DFT results

hybrid DFT (HSE06) predicts that oxygen vacancy with incorporated hydrogen near the interface between amorphous Al2O3 and the amorphous SiO2 beneath it (z = 2.6 Å into amorphous Al2O3, with z = 0 at interface 1) (remark: one site in one model; the passivant doesn't stay bonded at the defect; includes a wider rearrangement of the stack; its depth differs with its charge; this method missed its lab check) has a transition level above valence band of amorphous Al2O3 (+3/+1) of 2.75 eV. hybrid DFT (HSE06) predicts that a regular O atom (as a self-trapping site) near the interface of amorphous Al2O3 on amorphous InGa3Zn2O8 (2-coordinated site (all Al) in amorphous Al2O3, 1.9 Å away from interface 2) (remark: one site in one model; the glass itself may hold the carrier; this method missed its lab check) has a transition level above valence band of amorphous Al2O3 (+1/0) of 0.52 eV and a transition level below conduction band of amorphous Al2O3 (+1/0) of 4.92 eV.